DFT results

| Crystal | Space group | System | Theory | Result |
|---|---|---|---|---|
| chalcopyrite CdSnAs2 | I-42d | (110) surface | r²SCAN | VBM depth below vacuum 5.17 eV |
| GeAsSe | Pnna | Fe at an interstitial site | the study of a defect in DD-RSH-CAM (with r2SCAN+rVV10's lattice and size correction) | donor level below the CBM (DD-RSH-CAM) 0.11 eV; depth of the deepest CTL from the closest band edge (DD-RSH-CAM functional) 0.73 eV |